We ran HSE06 on PtGdCdGe2 (F222) and found that its calculated band gap is 0.00 eV. When ordered Mg0.25Hg0.5Zn0.25Te (P3m1) (applied [11-20]–[0001] shear of +1.12%) is calculated with GW (G₀W₀@r²SCAN), the calculated band gap is 0.84 eV.